* dissociation of adsorbed AlBrI2 into AlI2* and Br* on Al-terminated ZrAl3(110) (D0₂₃ structure): rev-vdW-DF2 Al-Br bond length in the transition state (breaking bond) 2.96 Å, modulus of the imaginary harmonic frequency of the transition structure on a rigid slab 44 cm⁻¹, transition-state net Bader charge of the adsorbate -1.32 e, E_ZPE(TS) − E_ZPE(IS) -0.01 eV